First-principles data

Formula; Case; Theory; Remark; Lattice constant a [Å]; Lattice constant b [Å]; Lattice constant c [Å]
charge-compensated Nb-doped polar orthorhombic Hf0.5Zr0.5O2 (Pca2_1) with Nb on 12.5% and vacancies on 3.12% of the cation sites; cell and ions relaxed to zero stress, single Zr14Hf13Nb4O64 SQS cell; PBEsol; not checked against measurements; 5.238; 5.007; 5.047